1. a-Pb–O–Bi–Si (9.8 at.% Pb, 62.9 at.% O, 2.8 at.% Bi and 24.5 at.% Si): r2SCAN+rVV10 (remark: a learned potential made the glass) mean Born effective charge (BEC) on bismuth atoms 3.54 e, mean Born effective charge (BEC) on oxygen atoms -1.88 e, mean Born effective charge (BEC) on lead atoms 2.71 e, mean Born effective charge (BEC) on silicon atoms 3.34 e
2. a-GaGeS (atomic ratio Ga:Ge:S = 20:18:62): r2SCAN+rVV10 (remark: a learned potential made the glass) mean Born effective charge (BEC) on gallium atoms 2.53 e, mean Born effective charge (BEC) on germanium atoms 2.58 e, mean Born effective charge (BEC) on sulfur atoms -1.56 e
3. amorphous Al61Mg17B14Si8 oxynitride with 12% N: r2SCAN+rVV10 (remark: a learned potential made the glass) mean Born effective charge (BEC) on aluminum atoms 2.69 e, mean Born effective charge (BEC) on boron atoms 2.07 e, mean Born effective charge (BEC) on magnesium atoms 2.05 e, mean Born effective charge (BEC) on nitrogen atoms -2.07 e, mean Born effective charge (BEC) on oxygen atoms -1.81 e, mean Born effective charge (BEC) on silicon atoms 3.12 e
4. a-In–Sn–Zn–O (15 at.% In, 13.8 at.% Sn, 10.6 at.% Zn and 60.6 at.% O): r2SCAN+rVV10 (remark: a learned potential made the glass) mean Born effective charge (BEC) on indium atoms 3.31 e, mean Born effective charge (BEC) on oxygen atoms -2.11 e, mean Born effective charge (BEC) on tin atoms 4.00 e, mean Born effective charge (BEC) on zinc atoms 2.18 e
5. a-Si–Ca–B–Al–O (19.3 at.% Si, 8.3 at.% Ca, 5.3 at.% B, 4.9 at.% Al and 62.2 at.% O): r2SCAN+rVV10 (remark: a learned potential made the glass) mean Born effective charge (BEC) on aluminum atoms 2.66 e, mean Born effective charge (BEC) on boron atoms 2.14 e, mean Born effective charge (BEC) on calcium atoms 2.33 e, mean Born effective charge (BEC) on oxygen atoms -1.67 e, mean Born effective charge (BEC) on silicon atoms 3.14 e
6. a-In–Ga–Sn–Zn–O (28.7 at.% In, 4.8 at.% Ga, 3.6 at.% Sn, 2.8 at.% Zn and 60.2 at.% O): r2SCAN+rVV10 (remark: a learned potential made the glass) mean Born effective charge (BEC) on gallium atoms 2.94 e, mean Born effective charge (BEC) on indium atoms 3.25 e, mean Born effective charge (BEC) on oxygen atoms -2.12 e, mean Born effective charge (BEC) on tin atoms 3.93 e, mean Born effective charge (BEC) on zinc atoms 2.15 e
7. a-SiB₀.₈₅₇C (2.308 g/cm3): r2SCAN+rVV10 (remark: a learned potential made the glass) mean Born effective charge (BEC) on boron atoms 0.76 e, mean Born effective charge (BEC) on carbon atoms -2.54 e, mean Born effective charge (BEC) on silicon atoms 1.90 e
8. a-Al–Si–Ba–O (27.9 at.% Al, 8.5 at.% Si, 2.3 at.% Ba and 61.2 at.% O): r2SCAN+rVV10 (remark: a learned potential made the glass) mean Born effective charge (BEC) on aluminum atoms 2.71 e, mean Born effective charge (BEC) on barium atoms 2.65 e, mean Born effective charge (BEC) on oxygen atoms -1.78 e, mean Born effective charge (BEC) on silicon atoms 3.14 e